Simulation summary

amorphous Ga-Zn oxide (Ga:Zn = 1:5), Zn atom (bonded to 4 O at 1.98 to 2.08 Å), defect-free, quenched sample 6 by LAK on r2SCAN geometries (remark: such values missed their lab check; a learned potential made the glass) → ⁶⁷Zn quadrupole coupling C_Q (eQV_zz/h) -14.1 MHz